{"formula": "Ta substituting for Cu at the Σ5 (310)[001] symmetric tilt grain boundary in fcc Cu", "case": "one Ta atom per 0.20 nm² of boundary, pulled along its normal at 0 K with the lateral lattice held, 40-site bicrystal 3.6 Å across at its narrowest with boundaries 12 Å apart, strain counted from the clean bicrystal's length, tension positive", "xc": "GGA-PBEsol", "normal stress (at 18% strain) [GPa]": 21.6, "normal stress (at 21% strain) [GPa]": 22.7, "normal stress (at 24% strain) [GPa]": 23.4}
{"formula": "a perfect crystal of C11b MoSi2", "case": "pulled normal to (101) at 0 K with the lateral lattice held and no shear, in its smallest cell, which allows no slip, tension positive", "xc": "GGA-PBEsol", "normal stress (at 0% strain) [GPa]": 0.4, "normal stress (at 3% strain) [GPa]": 12.4, "normal stress (at 6% strain) [GPa]": 22.1, "normal stress (at 9% strain) [GPa]": 29.7, "normal stress (at 12% strain) [GPa]": 35.4, "normal stress (at 15% strain) [GPa]": 39.2}